O-doped wurtzite Al₀.₇₅Sc₀.₂₅N with O on 6.25% of anion sites and charge-compensating vacancies on 2.08% of cation sites, (0001) film at -2% biaxial strain, one quasi-random Al35Sc12N45O3 cell
functional: r2SCAN+rVV10
effective CN of Al: 4.0
average bond distance of Al to its bonded neighbors: 1.880 angstrom
effective CN of Sc: 4.0
average bond distance of Sc to its bonded neighbors: 2.055 angstrom
effective CN of N: 3.8
average bond distance of N to its bonded neighbors: 1.910 angstrom

β-Si₃N₄ in P6₃/m, complex of interstitial hydrogen and a silicon antisite on the nitrogen site, charge -1, spin 1/2, on the N site with 3 Si at a mean 1.74 Å, about C1 symmetry, nucleus: N with 3 Si at 1.71 to 1.77 Å, 3.26 Å from the atom with the most spin
functional: PBEsol on HSE06 geometries
remark: this charge is never the stable one
isotropic ¹⁴N hfcc: 14.5 MHz
axial part b of the ¹⁴N hyperfine interaction (A∥ = a_iso + 2b): 1.16 MHz
C_Q(¹⁴N): -1.97 MHz
net spin within the atom's Voronoi cell: 0.033 electrons

freestanding anatase-phase (I41/amd) TiO₂ nanosheet with (110) faces and 8 cation layers, bare
functional: one-shot HSE06 on r2SCAN+rVV10 orbitals and geometries
remark: not checked against measurements; the k-mesh can miss a band edge
ionisation energy I (mean of top and bottom faces): 8.00 eV

Si(110), with one H on each top Si atom, after replacing 9.6 H per nm² by F, reaction H(surface) + 1/2 F2(g) → F(surface) + 1/2 H2(g), 1.25 nm² cell
functional: RPBE//r2SCAN+rVV10
remark: r2SCAN+rVV10 missed its lab check on metals
mean energy change of the reaction on going from zero to this coverage: -3.46 eV

neutral hydrolysis of the Si-N bond in the silicon oxynitride cluster model Si(OSiH₃)(NH₂)₂-NHSiH₃ in water, 3 further explicit waters, in pure water, associative path
functional: PBE0-D3(BJ)/SMD//B3LYP-D4
remark: this method missed its lab check; the change with temperature is unreliable; ωB97M-V's Si-N barriers are far below those from measured etch rates
log10(k_Eyring/s⁻¹) per bond at 80 °C in pure water: 0.4
log10(k_Eyring/s⁻¹) per bond at 160 °C in pure water: 1.0

wurtzite AlN, interstitial hydrogen, charge -1, C3v symmetry, local vibrational mode: the highest of 2, 2-fold degenerate
functional: DFT (r2SCAN)
harmonic frequency shift on replacing the defect's hydrogen with deuterium: -480.6 cm^-1
ratio of harmonic wavenumbers before and after replacing the H atom in the defect with deuterium: 1.391

dissociative ionization of gas-phase WCl₃ by electron impact to give WCl₂⁺ + Cl + 2e⁻
functional: CCSD(T)//ωB97X-D3(BJ)
remark: not checked against measurements
0 K thermochemical threshold energy: 12.35 eV

Cl + Ga system (two neutral atoms in free space), lowest electronic state found, head-on collision, by centre-of-mass energy
functional: scalar-relativistic CCSD(T)
remark: not checked against measurements
minimum internuclear distance at a collision energy of 1 eV: 1.601 angstrom
minimum internuclear distance at a collision energy of 3 eV: 1.543 angstrom
minimum internuclear distance at a collision energy of 10 eV: 1.409 angstrom
minimum internuclear distance at a collision energy of 30 eV: 1.213 angstrom
minimum internuclear distance at a collision energy of 100 eV: 0.942 angstrom
minimum internuclear distance at a collision energy of 300 eV: 0.710 angstrom

SiI₂* → SiI* + I* on the Ni/Si-terminated NiSi(010) surface (lattice parameters b < a < c)
functional: harmonic transition-state theory on r2SCAN+rVV10//rev-vdW-DF2
remark: the same calculation in rev-vdW-DF2 missed its lab check on barriers
lg(k_fwd/s⁻¹) at 200 °C: 9.8
lg(k_fwd/s⁻¹) at 300 °C: 10.3
lg(k_fwd/s⁻¹) at 400 °C: 10.7
log10 of the backward rate constant in site⁻¹ s⁻¹ at 300 °C and unit coverages: 7.8
common logarithm of the reaction probability per molecule striking the surface from the gas at 300 °C: 0.0

bare tetragonal W2N(001), of the β-Mo2N type, H2 adsorbed, 1.46 nm² cell
functional: optB88-vdW//r2SCAN+rVV10
remark: not checked against measurements; its electronic state is in doubt; the adsorbed molecule has a nearly broken bond; the slab has a lower form
adsorption energy of the intact molecule, negative when bound: -0.62 eV

gaseous SnCl3(NHMe), name: trichloro(methylamido)tin
functional: ωB97M-V//ωB97X-D3(BJ)
anion relaxation energy (E_relaxed − E_neutral geometry): -1.47 eV

an isolated pair of neutral O and La atoms, lowest electronic state found, the interaction energy over the bare nuclei's repulsion
functional: scalar-relativistic r2SCAN
remark: not checked against measurements; r2SCAN's free La atom has a configuration that isn't the lowest in CCSD(T)
interatomic screening function at 0.8 Å separation: 0.0221
interatomic screening function at 0.9 Å separation: 0.0144
interatomic screening function at 1 Å separation: 0.00881
interatomic screening function at 1.1 Å separation: 0.00498
interatomic screening function at 1.2 Å separation: 0.00240
interatomic screening function at 1.3 Å separation: 0.000688

Ge in Fd3̄m, in biaxial tension in (111), equal strains in the plane, free along its normal
functional: DFT (PBEsol)
remark: not checked against measurements
theoretical strength σ_th under biaxial loading (first maximum of true stress vs. strain): 12.1 GPa
in-plane equibiaxial strain ΔL/L_0 at the stress peak: 20 %

an isolated pair of neutral Ru and Pt atoms, lowest electronic state found, relative to the separate atoms
functional: scalar-relativistic MP2
remark: not checked against measurements; lacks spin-orbit coupling, which matters here; far from CCSD(T), as second order isn't enough
interaction energy at a separation of 1.6 Å: 9.454 eV

magnesium- and tin-codoped wurtzite AlN, with 4.17% and 4.17% of cation sites occupied, respectively, stress-free, one quasi-random Al44Mg2Sn2N48 cell, lowest unconstrained path found for polarization reversal in 48 formula units
functional: DFT (LDA)
remark: not checked against measurements
polarisation switching barrier: 88.4 meV per formula unit

*Si₂H₆ → *SiH₃SiH₂ + *H on Ru(0001) predosed with oxygen to 5.9 atoms nm⁻², 1.02 nm² cell
functional: harmonic transition-state theory on optB88-vdW//rev-vdW-DF2
remark: the same calculation in rev-vdW-DF2 missed its lab check on clean surfaces' barriers
log10 of the reactive sticking probability at 300 °C, assuming no blocking by the layer: 0.0

Σ5 (310)[001] symmetric tilt coincidence-site-lattice boundary in CsCl-type RuAl with Al occupying the Ru site, substituting for Ru 3.2 Å from the boundary plane, one antisite atom per 0.84 nm²
functional: DFT (r2SCAN)
remark: not checked against measurements
solute segregation energy, referenced to a substitutional site in bulk RuAl (negative values favour segregation): 0.37 eV

initially bare Cu(110), after adsorbing 8.4 O per nm², removal of one surface atom as Cu(g), 0.72 nm² cell
functional: r2SCAN+rVV10
remark: not checked against measurements; a rebuilt layer, which a real surface needn't reach; an upper bound
removal energy at the easiest site found, with any ligands taken from the surface: 4.11 eV

fcc-Rh(111)/bcc-W(110)/fcc-Rh(111) double interface enclosing 4 atomic planes of W, listed from the bottom up, matched at 6:5:6 surface cells, strained by up to 2.6%, each crystal's close-packed rows turned from the last one's by 19° then 19°, the two leads twinned
functional: DFT (PBEsol)
remark: the same calculation in r2SCAN missed its lab check; an idealized interface
work of adhesion W_ad at the W/upper Rh interface: 5.50 J/m2

dissociative electron capture by gaseous AlHCl to give AlH⁻ and atomic chlorine
functional: B2GP-PLYP-D3(BJ)//ωB97X-D3(BJ)
remark: not checked against measurements
0 K thermochemical threshold energy: 3.54 eV

Lu + Tl system (two neutral atoms in free space), lowest electronic state found, relative to the separate atoms
functional: scalar-relativistic ωB97M-V
remark: not checked against measurements; lacks spin-orbit coupling, which matters here
interaction energy at a separation of 1.2 Å: 133.3 eV
interaction energy at a separation of 1.3 Å: 88.61 eV
interaction energy at a separation of 1.4 Å: 59.65 eV
interaction energy at a separation of 1.5 Å: 40.28 eV
interaction energy at a separation of 1.6 Å: 27.29 eV
interaction energy at a separation of 1.8 Å: 12.40 eV

amorphous HfO2 with 6.7 OH per nm², Si atom (in Cl5Si2; bonded to 3 Cl and Si) of reacted Si2Cl6 (split into Cl5Si2 (on O) and Cl (with no bond to the surface)), coverage 0.84 per nm²
functional: HSE06 ΔSCF on r2SCAN+rVV10 geometries
remark: not checked against measurements; one small patch, and a learned potential made the glass; other products may be lower
Si 2p3/2 core-level shift with respect to Si bound to 3 Cl and another Si in gaseous Si₂Cl₆: -1.73 eV

dissociative electron capture by gaseous Ti(SiH₃)Cl₃ to form the TiCl₃⁻ anion and neutral SiH₃
functional: r2SCAN-D4//ωB97X-D3(BJ)
remark: not checked against measurements
0 K thermochemical threshold energy: -0.11 eV

bare W(110), reaction MoCl5 → MoCl4* + Cl* at a full inhibitor layer of 2,2,6,6-tetramethyl-3,5-heptanedione (enol) (bound by Hthd → C11H19O2* + ½ H2; 1.3 per nm²), 1.48 nm² cell
functional: r2SCAN+rVV10
remark: not checked against measurements; from a constrained structure, not a true saddle
ΔE_TS (vs. separated reactants): -4.11 eV
transition-state energy difference between the inhibited and uninhibited surfaces (inhibited − uninhibited, each at its best site): 2.65 eV

amorphous In-Ga-Zn oxide (In:Ga:Zn = 1:3:6), O atom (bonded to 1 Ga and 2 Zn; 2.56 Å from the defect) at interstitial H (charge +1; as a hydroxyl; nearest metals Ga at 2.4 Å, Zn at 2.4 Å, Zn at 2.6 Å, Ga at 3.2 Å and Zn at 3.4 Å)
functional: LAK on r2SCAN geometries
remark: such values missed their lab check; a learned potential made the glass
electric quadrupole coupling constant C_Q of the O-17 nucleus: 5.02 MHz

bare Ru(0001) versus amorphous SiO2 with 4.1 OH per nm², initial uptake of tricarbonyl(1,3-cyclohexadiene)ruthenium after the inhibitor 3-hexyne (100 Pa; a layer with a one-molecule gap in each cell wherever it stays), precursor at 10 Pa
functional: transition-state theory on r2SCAN+rVV10 (no better than guessing on published processes)
remark: this method missed its lab check on sticking probabilities; first steps on ideal surfaces, not a film's selectivity; one patch of a glass that a learned potential made; the limits are for a further step that takes 1 s or no time; the slab has a lower form; this approach missed its lab check on selectivity; uptake on Ru(0001) is rough; uptake on SiO2 may be too low
lower estimate of log10 of the relative uptake rate, Ru(0001) vs. SiO₂, at T = 150 °C: -0.9
lower estimate of log10 of the relative uptake rate, Ru(0001) vs. SiO₂, at T = 250 °C: -1.1
lower estimate of log10 of the relative uptake rate, Ru(0001) vs. SiO₂, at T = 350 °C: -1.2
upper estimate of log10 of the uptake rate on Ru(0001) relative to SiO₂ at 150 °C: 6.9
upper estimate of log10 of the uptake rate on Ru(0001) relative to SiO₂ at 250 °C: 7.6
upper estimate of log10 of the uptake rate on Ru(0001) relative to SiO₂ at 350 °C: 5.8

clean Mo(110) vs. a-Si₃N₄, σ(NH₂) = 4.3 nm⁻², σ(NH) = 4.3 nm⁻², initial uptake of Mo(CO)6 after the inhibitor CF3COOH (100 Pa; a layer with a one-molecule gap in each cell wherever it stays), precursor at 10 Pa
functional: transition-state theory on optB88-vdW//r2SCAN+rVV10 (no better than guessing on published processes)
remark: r2SCAN+rVV10 missed its lab check on sticking probabilities; first steps on ideal surfaces, not a film's selectivity; one patch of a glass that a learned potential made; the slab has a lower form; this approach missed its lab check on selectivity; uptake on Mo(110) is rough; uptake on Si3N4 may be too high
log10 of the uptake rate ratio of Mo(110) to Si₃N₄ at 150 °C: 2.6
log10 of the uptake rate ratio of Mo(110) to Si₃N₄ at 250 °C: 2.4
log10 of the uptake rate ratio of Mo(110) to Si₃N₄ at 350 °C: 2.0

the gas-phase reaction [Be(NEt2)2]2 → 2 Be(NEt2)2
functional: a collision-limit estimate on ωB97M-V//PBE0-D3(BJ)
remark: not checked against measurements
log10(k∞,max/s⁻¹) at 200 °C: -0.1
log10(k∞,max/s⁻¹) at 300 °C: 3.8
log10(k∞,max/s⁻¹) at 400 °C: 6.5

Pd(acac)2 adsorbed on hydroxylated α-Al2O3(0001), with 15.3 bridging OH per nm², coverage 0.73 per nm², intact
functional: r2SCAN+rVV10
shortest H···O hydrogen-bond distance (surface O-H donor): 2.17 angstrom
largest adsorption-induced change in Pd-O bond length: 0.019 angstrom
largest adsorption-induced change in C-O bond length: 0.011 angstrom
largest adsorption-induced change in C-H bond length: 0.010 angstrom

clean c-TaN(100) with a distorted structure, As atom (in AsH2; bonded to 2 H, and to 2 Ta of the surface) of reacted AsH3 (split into AsH2 (on Ta) and H (on Ta)), coverage 0.65 per nm²
functional: r2SCAN on r2SCAN+rVV10 geometries
remark: the thin slab distorts; the surface is metastable, as it has a lower form; other products may be lower
ground-state Bader charge of As: 0.03 e
As Bader charge (core-hole state, incl. hole charge): -0.04 e
adsorbate Bader electron gain in the core-hole state (overstates charge transfer): 0.64

WCl₅(ads) on clean Rh(111), coverage 1.01 per nm², intact
functional: vdW-DF2
remark: the same calculation in r2SCAN+rVV10 missed its lab check; the clean slab may have lower forms; at best metastable, as a reacted form is lower in r2SCAN+rVV10
ΔE_ads (negative means binding): -2.50 eV

bare Co(0001), surface Co atom (bonded to 9 Co, and to O of the adsorbate; 0.1 Å above the adsorbate-free surface's top heavy atom; one of 2 alike) beside intact adsorbed acetic acid, coverage 1.19 per nm²
functional: r2SCAN+rVV10
shortest Co-Co bond distance: 2.43 angstrom
largest bond length d(Co–Co): 2.55 angstrom
cobalt–oxygen bond distance to the adsorbate: 2.15 angstrom